Simulation summary

At the PBEsol level, HgZrF6 (space group R-3) (remark: doubtful) shows a CBM effective mass of 0.83 mₑ.

At the r2SCAN level, Sc2Se2Te (space group Immm) shows a CBM effective mass of 0.60 mₑ.

At the r2SCAN level, Be2Ge2P3As (space group C2) shows a CBM effective mass of 0.35 mₑ.

According to r2SCAN, ordered Al0.5Ga0.5P0.5Sb0.5 (space group Pmc2_1) has a CBM effective mass of 0.18 mₑ.

At the LDA level, AlIn2Y2N5 (space group R-3m) shows a CBM effective mass of 0.36 mₑ.

According to OFR2, Sr2H2O2ClBr (space group P3m1) has a CBM effective mass of 0.39 mₑ.

At the r2SCAN level, AgGdTe2 (space group P-42_1m) shows a CBM effective mass of 0.47 mₑ.

According to rVV10, Sn3TiS3Se5 (space group P3m1) (remark: doubtful: the gap is so narrow that the bands may be inverted) has a CBM effective mass of 0.60 mₑ.

According to HSE06, ordered Sn0.25Ge0.75Se0.5Te0.5 (space group R3m) has a CBM effective mass of 0.24 mₑ.

At the PBEsol level, Sn3NO4F3 (space group R3) shows a CBM effective mass of 1.89 mₑ.